Simulation summary

gaseous [AlMe2Cl]2, name: chlorodimethylaluminium dimer / ωB97X-D3(BJ) / Hirshfeld charge on each Al atom 0.45 e / least positive Hirshfeld charge on one methyl ligand -0.19 e / most positive Hirshfeld partial charge among the CH3 ligands -0.18 e / Hirshfeld charge on each Cl atom -0.08 e